vdW-DF3-opt2 run on LaZnSi (space group P63/mmc) finished: D(E) averaged from about 0.4 eV below to about 0.4 eV above E_F = 0.619 states/eV per atom